Computed values

MoCo5Pt6 (Immm, orthorhombic), under 4 GPa pressure by EAM (force field) → mean atomic volume 13.1 Å³ per atom
Sr4TeSe3 (P4/mmm, tetragonal) by PET-MAD-S 1.6+D3(BJ) (machine-learned potential) → mean atomic volume 31.9 Å³ per atom
Pb2TeS (P4/mmm, tetragonal) by WC → mean atomic volume 30.2 Å³ per atom
Ru3NiGe4 (Pm) by DFT-PBEsol → mean atomic volume 14.2 Å³ per atom
Cu4LiAl (C2/m, monoclinic), ε_[001] = +1%, uniaxial by HISS (remark: doubtful: it relaxed to a cell whose proportions differ from the given one's by over 8%) → mean atomic volume 12.5 Å³ per atom
ScCr2Ge2 (I4/mmm, tetragonal), biaxially strained by -1% in the (001) plane by DFT-HSE06 → mean atomic volume 17.1 Å³ per atom
Ga5N2AsSb2 (I-4m2, tetragonal) by DFT-r2SCAN → mean atomic volume 19.7 Å³ per atom
Ag3Pd3InSb (Imm2), +2.4% biaxial strain in the (010) plane by DFT-PBEsol → mean atomic volume 17.5 Å³ per atom
CaSnTeO6 (P312), +3% uniaxial strain along [1-100] by SG4 → mean atomic volume 13.7 Å³ per atom
Ti2Ru7 (Fmmm, orthorhombic), ε_[001] = +1%, uniaxial by DFT-r2SCAN → mean atomic volume 14.6 Å³ per atom
Lu3Sc3Al2N (Fmm2, orthorhombic) by DFT-HSE06 → mean atomic volume 21.1 Å³ per atom
TaSnSe2 (P63/mmc, hexagonal) by DFT-r2SCAN → mean atomic volume 23.6 Å³ per atom